DFT results

TaFeAl2 [P-3m1]
functional: r2SCAN
crystallographic density D_x: 7.88 g/cm^3
energy relative to competing phases: 193 meV/atom
cohesion energy: 5.10 eV per atom
density of states at the Fermi level: 0.42 per eV per atom

calcium iron carbide (CaFeC2) [Cc, no. 9]
functional: r2SCAN
magnetization M: 0.00 μB/atom

Ca2Co3RuGa3Ge [Pmm2]
functional: r2SCAN
computed VBM–CBM gap: 0.00 eV

sodium manganese niobium oxide (NaMnNbO3) [P3m1, no. 156]
functional: r2SCAN+U
compression modulus: 142 GPa